DFT results

According to the study of a defect (r2SCAN+rVV10, against HSE06's band edges), H at an interstitial site (H_i) in SrErAgSe3 (Cmcm) has a formation energy of the defect with the Fermi level at mid-gap, under growth conditions that favour it of 2.03 eV and a defect formation energy of interstitial hydrogen in the +1 charge state for EF at the top of the valence band of 0.95 eV.

According to DFT (r2SCAN), HfMn6Sn6 (P6/mmm) has a mass per unit volume of 8.34 g/cc, an E_compound − E_competing phases of 13 meV/atom, a cohesion energy of 3.58 eV per atom and a DOS(EF) of 0.77 per eV per atom.